First-principles data

carbon impurity at the (101̄1)[12̄10] symmetric tilt boundary in hexagonal close-packed ruthenium, solute coverage of one atom per 0.66 nm² by RPBE (remark: the same calculation in r2SCAN missed its lab check) => segregation energy from an interstitial site in bulk Ru (negative if bound) (most stable site) -0.38 eV